zinc-blende InSb, phosphorus interstitial, in the growth that favours it most, with chemical potentials relative to the elements of -0.3 eV for P / r2SCAN+rVV10 with HSE06 band edges (remark: an unsure finite-size correction; a lower state may be missing; not checked against measurements) / formation energy with Fermi level at valence band top (charge +1) 2.15 eV / formation energy with Fermi level at valence band top (charge -1) 3.35 eV / formation energy with Fermi level in mid gap 2.33 eV